Simulation summary

[HSE06] trigonal GeSi5 (space group P3m1, No. 156), (0001)-plane biaxial strain: -1.5%: calculated minimum direct band gap = 2.361 eV
[BEEF-vdW] orthorhombic Hf2AlN3 (space group Immm, No. 71): atomic volume = 10.8 Å^3/atom
[r2SCAN] monoclinic MoFe5 (space group C2/m, No. 12) (remark: doubtful): density of states N(E) averaged over approximately EF ± 0.2 eV = 0.580 states/eV per atom, degree of spin polarisation around EF = 10.42 %, largest local magnetic moment (spin contribution) = 2.718 μ_B
[HSE06] tetragonal LuB2C2 (space group I4/mcm, No. 140): calculated band gap = 0.00 eV; vs experimental value: LuB2C2 (phase not stated): band gap = 0 eV (a metal, no gap)
[HSE06+BSE] PbC2N2S2 (space group P-1): Eb^exc of the direct-exciton ground state = 0.758 eV, lowest dipole-allowed exciton energy = 3.286 eV, index of refraction at 589 nm (excitons included) = 2.548
[LDA] cubic MgSiF6 (space group Fm-3m, No. 225): lowest zone-center optical phonon frequency (negative if imaginary) = -49.43 cm^-1
[SOGGA11-X] In3GaAl2P6 (space group Pmm2): calculated band gap = 4.00 eV
[PBEsol] Nb3C2 (space group P-3m1): ρλ along the c-axis = 20.86 10⁻¹⁶ Ω m²